[r²SCAN+rVV10] Mo(110) + 3.6 I nm⁻² (terrace), etch step *MoI2 + *I → MoI3(g) (the Mo is an adatom, and takes I from the terrace), 1.12 nm² cell: Bader charge on the reacting I atom in the transition state = -0.46 e
[r²SCAN+rVV10] Co(0001) + 1.2 I nm⁻² (terrace), etch step *Co + *I → CoI(g) (the Co is an adatom, and takes I from the terrace), 0.84 nm² cell: Bader charge on the reacting I atom in the transition state = -0.37 e